Calculated properties

HSEsol gives the (101) surface of YAu4Sn in P4/mmm (13.5 Å film) a density of states within about 0.2 eV of the Fermi energy of 0.320 states/eV per atom.

GGA-PBEsol gives the (001) surface of CaFeGe2O6 in C2/c (7.8 Å film) a density of states within about 0.2 eV of the Fermi energy of 0.284 states/eV per atom, a spin polarisation of the electronic states near the Fermi level of -93.56 % and a maximum local spin moment of 3.452 μB.

r²SCAN predicts that a (10-10)-oriented Zr3CoAl3Sn2 surface in #189 (6.0 Å film) (remark: doubtful) has a density of states within about 0.2 eV of the Fermi energy of 0.337 states/eV per atom.

r²SCAN gives a (100)-oriented MgTi2Ga2 surface in #127 (10.4 Å film) a density of states within about 0.2 eV of the Fermi energy of 0.801 states/eV per atom.

r2SCAN+SOC gives a (010)-oriented PtAg3 surface in #12 (7.1 Å film) a density of states within about 0.2 eV of the Fermi energy of 0.286 states/eV per atom.

r2SCAN+SOC predicts that VMoRu in P4/nmm has a density of states within about 0.2 eV of the Fermi energy of 0.668 states/eV per atom.

HISS predicts that Pt4Pd3 in #71 has a density of states within about 0.2 eV of the Fermi energy of 1.169 states/eV per atom.

HSE gives a (101)-oriented RhPt2 surface in #141 (7.6 Å film) a density of states within about 0.2 eV of the Fermi energy of 1.046 states/eV per atom.

r²SCAN gives the (100) surface of Co2NiAl in I-4m2 (7.3 Å film) a density of states within about 0.2 eV of the Fermi energy of 0.761 states/eV per atom, a spin polarisation of the electronic states near the Fermi level of -56.78 % and a maximum local spin moment of 1.967 μB.

r2SCAN+SOC gives the (110) surface of Mg3PtAu2 in P4/mmm (9.0 Å film) (remark: doubtful) a density of states within about 0.2 eV of the Fermi energy of 0.383 states/eV per atom.

GGA-PBEsol gives the (101) surface of Nb4ZnSi in P4/mcc (5.9 Å film) a density of states within about 0.2 eV of the Fermi energy of 0.993 states/eV per atom.

r²SCAN predicts that Zr6AlO in #148 has a density of states within about 0.2 eV of the Fermi energy of 0.810 states/eV per atom.

HSE12 gives a (100)-oriented WRu3 surface in #139 (7.6 Å film) a density of states within about 0.2 eV of the Fermi energy of 0.679 states/eV per atom.

r²SCAN predicts that a (110)-oriented CaMgAuIn surface in #36 (8.2 Å film) (remark: doubtful) has a density of states within about 0.2 eV of the Fermi energy of 0.514 states/eV per atom.

vdW-DF2 predicts that a (110)-oriented FePt4Pd surface in #123 (5.8 Å film) has a density of states within about 0.2 eV of the Fermi energy of 1.313 states/eV per atom, a spin polarisation of the electronic states near the Fermi level of -10.65 % and a maximum local spin moment of 3.221 μB.

TASK gives a (010)-oriented Sc2WBiO8 surface in #65 (6.9 Å film) a density of states within about 0.2 eV of the Fermi energy of 0.135 states/eV per atom.

GGA-PBEsol gives a (110)-oriented MnP-type zirconium monotelluride surface in #62 (5.0 Å film) a density of states within about 0.2 eV of the Fermi energy of 1.104 states/eV per atom.

r²SCAN gives WCr2 in #139 a density of states within about 0.2 eV of the Fermi energy of 0.567 states/eV per atom and a mean Fermi velocity ⟨v_F⟩ of 5.252 10⁵ m/s.

HSEsol predicts that a (100)-oriented BaMg2Si2 surface in #139 (6.9 Å film) has a density of states within about 0.2 eV of the Fermi energy of 0.393 states/eV per atom.

r2SCAN+SOC gives a (001)-oriented Zr3Au2Zn4 surface in #12 (7.0 Å film) a density of states within about 0.2 eV of the Fermi energy of 0.630 states/eV per atom.

PBEsol+D3(BJ)+U gives TmHg in #221 a density of states within about 0.2 eV of the Fermi energy of 3.944 states/eV per atom, a mean Fermi velocity ⟨v_F⟩ of 1.013 10⁵ m/s, a spin polarisation of the electronic states near the Fermi level of -87.01 % and a maximum local spin moment of 1.360 μB.

TASK predicts that a (010)-oriented Zr2CoNi surface in #11 (8.0 Å film) has a density of states within about 0.2 eV of the Fermi energy of 0.757 states/eV per atom.

HSE predicts that a (11-20)-oriented MgTi5 surface in #187 (7.3 Å film) has a density of states within about 0.2 eV of the Fermi energy of 0.625 states/eV per atom.

PBEsol+SOC gives a (001)-oriented MgHfSb surface in #129 (14.7 Å film) a density of states within about 0.2 eV of the Fermi energy of 0.330 states/eV per atom.

r2SCAN+rVV10 predicts that a (010)-oriented AgCuNiSn surface in #40 (8.9 Å film) (remark: doubtful) has a density of states within about 0.2 eV of the Fermi energy of 0.479 states/eV per atom.

HSE12s predicts that a (100)-oriented LaPdZnGa2 surface in #119 (4.3 Å film) has a density of states within about 0.2 eV of the Fermi energy of 0.618 states/eV per atom.

HSE predicts that the (001) surface of La2Au in Pnma (9.4 Å film) has a density of states within about 0.2 eV of the Fermi energy of 0.939 states/eV per atom.

HISS gives Sr2Rh in #225 a density of states within about 0.2 eV of the Fermi energy of 0.797 states/eV per atom and a mean Fermi velocity ⟨v_F⟩ of 4.119 10⁵ m/s.

rev-vdW-DF2 gives 1T-HfTe2 in P-3m1 a density of states within about 0.2 eV of the Fermi energy of 0.286 states/eV per atom and a mean Fermi velocity ⟨v_F⟩ of 4.593 10⁵ m/s.

HSE predicts that a (11-20)-oriented Mg4IrPtAl2 surface in #187 (6.5 Å film) (remark: doubtful) has a density of states within about 0.2 eV of the Fermi energy of 0.402 states/eV per atom.

r²SCAN gives a (110) film of SrSc4Zn5 (about 7 Å thick (on the ordered crystal's own axes), with Ca for the outermost Sr) a density of states within about 0.2 eV of the Fermi energy of 0.824 states/eV per atom.

rMS-RPBEl gives the (110) surface of Ti3Ir in Fm-3m (4.4 Å film) a density of states within about 0.2 eV of the Fermi energy of 1.738 states/eV per atom.